Computed values

compound; space group; case; theory; work function [eV]
Hf3Ta2Ge3; P63/mcm; (10-11) surface; r²SCAN; 3.81
monoclinic Zr2CoP; No. 11; (111) surface plane, non-spin-polarized; GGA-PBEsol; 4.02
rhombohedral Ta2V3Os; No. 166; (20-25) surface plane; r²SCAN; 4.01
orthorhombic Nb3SnC; No. 63; (010) surface plane; r²SCAN; 4.34
cubic Ca3InO; No. 221; (210) surface plane; r²SCAN; 2.78
tetragonal Cu3BSe4; No. 121; (102) surface plane; r²SCAN; 5.59
hexagonal YPd2Al; No. 194; (10-12) surface plane; r²SCAN; 3.70
anti-CdI2-type Ti2O; No. 164; (01-11) surface plane; r²SCAN; 3.50